Computed values

## zinc-blende InP, V_In–V_P complex, charge -1, spin 1/2, about C3v symmetry, nucleus: In with 3 P at 2.53 to 2.54 Å, with the most spin, mean of 3 alike
HSE06 results
remark: this charge is never the stable one; the isotropic part lacks core polarization
Fermi contact hyperfine parameter a of ¹¹⁵In: 320 MHz
¹¹⁵In dipolar hyperfine coupling T (A∥ = A_iso + 2T): 52.7 MHz

## indium gallium zinc oxide (InGaZnO4) in P2/m, S_O defect, Ga and Zn ordered in rows, charge +1, spin 1/2, on the O site with 2 Ga and 2 Zn at a mean 2.03 Å, about Cs symmetry, nucleus: In with 6 O at 2.14 to 2.24 Å, 4.64 Å from the atom with the most spin, mean of 2 alike
HSE06 results
remark: this charge is never the stable one; the isotropic part lacks core polarization
Fermi contact hyperfine parameter a of ¹¹⁵In: -23.9 MHz
¹¹⁵In dipolar hyperfine coupling T (A∥ = A_iso + 2T): 0.66 MHz

## bixbyite In2O3, F_O–V_In complex, charge -1, spin 1/2, on the In site with 6 O at a mean 2.19 Å, about C1 symmetry, nucleus: In with 6 O at 2.05 to 2.28 Å, 2.28 Å from the atom with the most spin
HSE06 results
remark: this charge is never the stable one; the isotropic part lacks core polarization
Fermi contact hyperfine parameter a of ¹¹⁵In: -55.2 MHz
¹¹⁵In dipolar hyperfine coupling T (A∥ = A_iso + 2T): -2.14 MHz